DFT results

r2SCAN gives a free-standing wire, 1.3 nm across and running along [111], of RhSi [P213, cubic] (84 atoms per unit cell, composition Rh42Si42) (remark: not checked against measurements; partly reconstructed from the ideal cut) an energy ΔE above the bulk crystalline phase (T = 0 K) of 0.501 eV/atom and a (E − E_bulk)/A at 0 K (A the nominal surface area) of 2.03 J m⁻².
r2SCAN predicts that a free-standing wire, 1.28 nm across and running along [110], of Al3Hf [I4/mmm, tetragonal] (D022, Al31Hf11 per repeat unit, i.e. 42 atoms) (remark: not checked against measurements) has an energy ΔE above the bulk crystal at T = 0 K with Hf metal as the reservoir for atoms in excess of stoichiometry of 0.628 eV/atom and a nominal-area surface energy γ (0 K, excess atoms at the chemical potential of bulk Hf metal) of 1.90 J m⁻².
PBEsol on rescaled r²SCAN geometries predicts that a free-standing 0.94 nm diameter [110] nanowire of Al3Ti [I4/mmm] (D022 structure, 24 atoms per repeat, as Al18Ti6) (remark: not checked against measurements) has an energy ΔE above the bulk crystalline phase (T = 0 K) of 0.793 eV/atom and a (E − E_bulk)/A at 0 K (A the nominal surface area) of 1.91 J m⁻².
PBEsol on rescaled r²SCAN geometries predicts that a free-standing 0.44 nm diameter [110] nanowire of Os2Al3 [I4/mmm] (5 atoms per repeat, as Al3Os2) (remark: not checked against measurements; partly reconstructed from the ideal cut) has an energy ΔE above the bulk crystalline phase (T = 0 K) of 2.035 eV/atom and a (E − E_bulk)/A at 0 K (A the nominal surface area) of 2.66 J m⁻².
PBEsol on rescaled r²SCAN geometries gives a suspended (110)-oriented film, 2.92 nm in thickness, of PtAl2 [Fm-3m, cubic] (14-atomic-layer-thick film) (remark: not checked against measurements) an energy ΔE above the bulk crystalline phase (T = 0 K) of 0.111 eV/atom and a (E − E_bulk)/A at 0 K (A the nominal surface area) of 1.52 J m⁻².
PBEsol gives a suspended (100)-oriented film, 1.21 nm in thickness, of Ni [Fm-3m, cubic] (7-atomic-layer-thick film) (remark: not checked against measurements) an energy ΔE above the bulk crystalline phase (T = 0 K) of 0.281 eV/atom and a (E − E_bulk)/A at 0 K (A the nominal surface area) of 2.63 J m⁻².
r2SCAN predicts that a suspended (100)-oriented film, 0.64 nm in thickness, of W2N [I41/amd, tetragonal] (3-atomic-layer-thick film) (remark: not checked against measurements) has an energy ΔE above the bulk crystalline phase (T = 0 K) of 0.503 eV/atom and a (E − E_bulk)/A at 0 K (A the nominal surface area) of 2.15 J m⁻².
r2SCAN gives a suspended (100)-oriented film, 4.88 nm in thickness, of PtAl [P213, cubic] (40 atomic layers, both surfaces Al/Pt-terminated and cleaved 0.92 Å above the next Al/Pt layer) (remark: not checked against measurements) an energy ΔE above the bulk crystalline phase (T = 0 K) of 0.057 eV/atom and a (E − E_bulk)/A at 0 K (A the nominal surface area) of 1.53 J m⁻².